Simulation summary

exit-channel complex of the gas-phase NbF5 + SiCl(CH3)3 → NbClF4 + SiF(CH3)3 ligand exchange, singlet state
functional: ωB97M-V//ωB97X-D3(BJ)
remark: not checked against measurements
enthalpy at 298 K relative to the separated reactants: -66.6 kJ/mol

product complex for the gas-phase protonolysis reaction TiH2Br2 + H2 → TiH3Br + HBr, singlet state
functional: PW6B95-D3(BJ)//ωB97X-D3(BJ)
remark: not checked against measurements
enthalpy at 298 K relative to the separated reactants: 170.0 kJ/mol

reactant complex of the gas-phase abstraction MoO2(acac)2 + OH → MoO2(CH3C(O)CHC(CH2)O)(acac) + H2O, doublet; acac: acetylacetonate
functional: r2SCAN-D4//ωB97X-D3(BJ)
remark: not checked against measurements
enthalpy at 298 K relative to the separated reactants: -50.0 kJ/mol

the product complex of the gas-phase ligand exchange WH2(O)Cl2 + AlH3 → WH3(O)Cl + AlH2Cl, singlet
functional: PW6B95-D3(BJ)//ωB97X-D3(BJ) (ωB97X-V for some structures)
remark: not checked against measurements
enthalpy at 298 K relative to the separated reactants: -174.1 kJ/mol

reactant complex of the gas-phase reaction CoCp(CO) + Si(OOH)(OSiH3)3 → CoH(OOSi(OSiH3)3)Cp(CO), triplet; second reactant: a molecular model of a hydroperoxide; surface modeled: silica
functional: r2SCAN-D4//ωB97X-D3(BJ)
remark: not checked against measurements
enthalpy at 298 K relative to the separated reactants: -45.5 kJ/mol

pre-reaction complex of the gas-phase ligand exchange W(CH3)3Br2 + Al(CH3)3 → W(CH3)4Br + Al(CH3)2Br, multiplicity = 2
functional: PW6B95-D3(BJ)//ωB97X-D3(BJ)
remark: not checked against measurements; strong spin-orbit coupling is left out
enthalpy at 298 K relative to the separated reactants: -42.0 kJ/mol

pre-reaction complex of the gas-phase ligand exchange Ta(CH3)3Cl2 + Ga(CH3)3 → Ta(CH3)4Cl + Ga(CH3)2Cl, singlet state
functional: r2SCAN-D4//ωB97X-D3(BJ)
remark: not checked against measurements
enthalpy at 298 K relative to the separated reactants: 19.8 kJ/mol

reactant complex of the gas-phase addition Nb((CH3)3CN)(N(CH3)2)3 + BH3 → NbH(BH2NC(CH3)3)(N(CH3)2)3, singlet state
functional: PW6B95-D3(BJ)//ωB97X-D3(BJ)
remark: not checked against measurements
enthalpy at 298 K relative to the separated reactants: -199.5 kJ/mol

pre-reaction complex of the gas-phase ligand exchange SiH2F2 + BH3 → SiH3F + BH2F, singlet state
functional: r2SCAN-D4//ωB97X-D3(BJ)
remark: not checked against measurements
enthalpy at 298 K relative to the separated reactants: -84.7 kJ/mol

pre-reaction complex of the gas-phase ligand exchange SiHCl(CH3)2 + Al(CH3)3 → SiH(CH3)3 + Al(CH3)2Cl, singlet state
functional: PW6B95-D3(BJ)//ωB97X-D3(BJ)
remark: not checked against measurements
enthalpy at 298 K relative to the separated reactants: -34.8 kJ/mol

the product complex of the gas-phase abstraction RhH(CO)4 + O → Rh(CO)4 + OH, triplet
functional: ωB97M-V//ωB97X-D3(BJ)
remark: not checked against measurements
enthalpy at 298 K relative to the separated reactants: -227.7 kJ/mol

the reactant complex of the gas-phase ligand exchange Sc(Me-amd)Cp2 + BH3 → ScHCp2 + BH2N(C(CH3)(NCH3))(CH3), singlet; Me-amd: N,N'-dimethylacetamidinate
functional: PW6B95-D3(BJ)//ωB97X-D3(BJ)
remark: not checked against measurements
enthalpy at 298 K relative to the separated reactants: -104.5 kJ/mol

product complex of the gas-phase protolysis Ni(CH2CHCH2)Cp + (CH3)3CNH2 → Ni((CH3)3CNH)Cp + CH3CHCH2, singlet state
functional: PBE0-D3(BJ)//ωB97X-D3(BJ)
remark: not checked against measurements
enthalpy at 298 K relative to the separated reactants: 33.2 kJ/mol

product complex in the Ta(CH2)(CH3)2Cl2 + CHF3 abstraction channel of the gas-phase Ta(CH3)3Cl2 + CF3 reaction, multiplicity = 2
functional: r2SCAN-D4//ωB97X-D3(BJ)
remark: not checked against measurements
enthalpy at 298 K relative to the separated reactants: -42.6 kJ/mol

an intermediate of the gas-phase ligand exchange NiCl2 + AlH(CH3)2 → NiHCl + Al(CH3)2Cl, triplet, with both the old and the new bonds
functional: ωB97M-V//ωB97X-D3(BJ)
remark: not checked against measurements
enthalpy at 298 K relative to the separated reactants: -162.5 kJ/mol

product complex for the gas-phase protonolysis reaction PtF6 + CH3SH → Pt(CH3S)F5 + HF, 2S+1 = 3
functional: r2SCAN-D4//ωB97X-D3(BJ)
remark: not checked against measurements; strong spin-orbit coupling is left out
enthalpy at 298 K relative to the separated reactants: -256.1 kJ/mol

intermediate in the gas-phase ligand metathesis HfI4 + TiCl4 → HfClI3 + TiCl3I, S = 0, new bonds formed and old bonds not yet broken
functional: ωB97M-V//ωB97X-D3(BJ)
remark: not checked against measurements
enthalpy at 298 K relative to the separated reactants: -1.4 kJ/mol

reactant complex of the gas-phase reaction MoCp2 + cyclo[NHSiH2NHSiH2] → MoH(cyclo[NSiH2NHSiH2])Cp2, triplet; second reactant: a molecular model of a silazane ring of two Si; surface modeled: silicon nitride
functional: PBE0-D3(BJ)//ωB97X-D3(BJ)
remark: not checked against measurements; a structure keeps a stray imaginary mode
enthalpy at 298 K relative to the separated reactants: -22.7 kJ/mol

reactant complex of the gas-phase abstraction Rh(EtCp)(CO)2 + OH → Rh(cyclo[C(CHCH3)CHCHCHCH])(CO)2 + H2O, multiplicity = 2
functional: PBE0-D3(BJ)//ωB97X-D3(BJ)
remark: not checked against measurements
enthalpy at 298 K relative to the separated reactants: -66.5 kJ/mol

intermediate of the gas-phase ligand exchange Nb((CH3)3CN)(N(CH3)2)3 + BCl3 → Nb((CH3)3CN)(N(CH3)2)2Cl + BCl2N(CH3)2, S = 0, new bonds formed and old bonds not yet broken
functional: ωB97M-V//ωB97X-D3(BJ)
remark: not checked against measurements
enthalpy at 298 K relative to the separated reactants: -184.4 kJ/mol

reactant complex of the gas-phase abstraction Ni(EtCp)2 + CH3 → Ni(cyclo[C(CHCH3)CHCHCHCH])(EtCp) + CH4, multiplicity = 2
functional: PBE0-D3(BJ)//ωB97X-D3(BJ)
remark: not checked against measurements
enthalpy at 298 K relative to the separated reactants: -21.8 kJ/mol

product complex of the gas-phase silylation Sc(Me-amd)Cp2 + Si2H6 → Sc(SiH3)Cp2 + SiH3N(C(CH3)(NCH3))(CH3), singlet; Me-amd: N,N'-dimethylacetamidinate
functional: ωB97M-V//ωB97X-D3(BJ)
remark: not checked against measurements
enthalpy at 298 K relative to the separated reactants: 45.1 kJ/mol

Al(CH3)2Cl···PH3 precursor complex on the gas-phase protolysis pathway to Al(CH3)(PH2)Cl + CH4, singlet state
functional: ωB97M-V//ωB97X-D3(BJ)
remark: not checked against measurements
enthalpy at 298 K relative to the separated reactants: -44.8 kJ/mol

reactant complex of the gas-phase ligand exchange GaF3 + Si(CH3)3(N(CH3)2) → Ga(N(CH3)2)F2 + SiF(CH3)3, singlet state
functional: PBE0-D3(BJ)//ωB97X-D3(BJ)
remark: not checked against measurements
enthalpy at 298 K relative to the separated reactants: -176.0 kJ/mol

reactant complex of the gas-phase reaction MoCp2 + Si(OH)2(OSiH3)2 → MoH(OSi(OH)(OSiH3)2)Cp2, triplet; second reactant: a molecular model of a geminal silanol; surface modeled: silica
functional: r2SCAN-D4//ωB97X-D3(BJ)
remark: not checked against measurements
enthalpy at 298 K relative to the separated reactants: -41.9 kJ/mol

intermediate in the gas-phase ligand metathesis TaHF4 + BH3 → TaH2F3 + BH2F, S = 0, new bonds formed and old bonds not yet broken
functional: PBE0-D3(BJ)//ωB97X-D3(BJ)
remark: not checked against measurements
enthalpy at 298 K relative to the separated reactants: -67.2 kJ/mol

reactant complex of the gas-phase abstraction Ru(cymene)(chd) + OH → Ru(cyclo[C(CH(CH2)(CH3))CHCHC(CH3)CHCH])(chd) + H2O, doublet; chd: 1,3-cyclohexadiene, cymene: p-cymene
functional: PBE0-D3(BJ)//ωB97X-D3(BJ)
remark: not checked against measurements
enthalpy at 298 K relative to the separated reactants: -122.0 kJ/mol

pre-reaction complex of the gas-phase insertion WOF4 + SiF2 → WO(SiF3)F3, singlet state
functional: PBE0-D3(BJ)//ωB97X-D3(BJ)
remark: not checked against measurements
enthalpy at 298 K relative to the separated reactants: -32.0 kJ/mol

entrance-channel complex of the gas-phase HfI4 + GeH3 → HfI3 + GeH3I abstraction, multiplicity = 2
functional: ωB97M-V//ωB97X-D3(BJ)
remark: not checked against measurements; strong spin-orbit coupling is left out
enthalpy at 298 K relative to the separated reactants: -26.8 kJ/mol

pre-reaction complex of the gas-phase abstraction Al(N(CH3)2)3 + F → Al(CH3NCH2)(N(CH3)2)2 + HF, multiplicity = 2
functional: PBE0-D3(BJ)//ωB97X-D3(BJ)
remark: not checked against measurements
enthalpy at 298 K relative to the separated reactants: -426.6 kJ/mol

product complex of the gas-phase ligand exchange V(N(CH3)2)4 + AlH3 → VH(N(CH3)2)3 + AlH2(N(CH3)2), multiplicity = 2
functional: r2SCAN-D4//ωB97X-D3(BJ)
remark: not checked against measurements
enthalpy at 298 K relative to the separated reactants: -130.0 kJ/mol

product complex for the gas-phase protonolysis reaction WCl4F + HF → WCl3F2 + HCl, multiplicity = 2
functional: r2SCAN-D4//ωB97X-D3(BJ)
remark: not checked against measurements; strong spin-orbit coupling is left out
enthalpy at 298 K relative to the separated reactants: -56.8 kJ/mol